[r2SCAN with spin–orbit coupling] Ni14CrW (P4/mmm, No. 123): orbital moments (spins along c, W) = 0.003 μB, orbital moments (spins along c, Cr) = 0.009 μB, orbital moments (spins along a, W) = -0.001 μB, orbital moments (spins along a, Cr) = 0.013 μB
[r2SCAN with spin–orbit coupling] CrFr2S2 (Ibam, No. 72): orbital moments (spins along c, Cr) = -0.018 μB